orthorhombic Sn3TiO8 in Cmmm, neutral hydrogen interstitial, supercell size: 24 atoms by GGA-PBE (remark: doubtful) → net spin magnetisation per cell 0.001 μB, largest local spin magnetic moment μ_spin 0.000 μB
rhombohedral ordered Ge1.5Si1.5N4 in R3, gallium dopant on a silicon site, substituted fraction x = 1/6 by DFT-LDA → net spin magnetisation per cell 0.991 μB, largest local spin magnetic moment μ_spin 0.048 μB
3C-SiC in F-43m, In substituting for Si, 1 in 27 by GGA-PBE (remark: doubtful: the moment doesn't fit the electron count, so bands are partly filled on this k-mesh) → net spin magnetisation per cell 0.777 μB, largest local spin magnetic moment μ_spin 0.059 μB
HfSn3O8 in C222, N substituting for O (site 3 of 3), 12.5% N by GGA-PBEsol → net spin magnetisation per cell 1 μB, largest local spin magnetic moment μ_spin 0.692 μB
monoclinic Al2GaN3 in Cm, mercury dopant on a gallium site (site 1 of 2), substituted fraction x = 1/6 by GGA-PBEsol (remark: doubtful: the moment doesn't fit the electron count, so bands are partly filled on this k-mesh) → net spin magnetisation per cell 0.828 μB, largest local spin magnetic moment μ_spin 0.124 μB
rutile manganese(II) fluoride, neutral hydrogen interstitial, supercell size: 24 atoms by r²SCAN (remark: doubtful: the cell's symmetry or starting geometry may have kept it from a lower structure) → net spin magnetisation per cell 0.041 μB
tetragonal ordered HfGe0.5Si0.5O4 in I-4, niobium dopant on a hafnium site (site 1 of 2), substituted fraction x = 1/4 by HSE06@PBE (remark: doubtful) → net spin magnetisation per cell 1 μB
tetragonal lithium fluoride in I4/mmm, neutral lithium vacancy, 32-atom simulation cell, +0.5% equibiaxial strain parallel to (001) by DFT-LDA → net spin magnetisation per cell 0.963 μB, largest local spin magnetic moment μ_spin 0.082 μB